LiGaSe2 [I-42d] was studied in PBEsol, where its elastic Debye temperature equals 234.6 K.

BAlAsN [P3m1] was studied in PBEsol, where its elastic Debye temperature equals 698.3 K.

Ge₂TaZr [Pmmm, No. 47] (at the lattice parameters of ZrTaSi₂) was studied in PBE, where its elastic Debye temperature equals 341.3 K.

Within MACE-MPA-0 (machine-learned potential), monoclinic yttrium oxide is found to have an elastic Debye temperature of 470.8 K. In experiments on Y2O3 (cubic, Ia-3), the Debye temperature is 465 K (single crystal).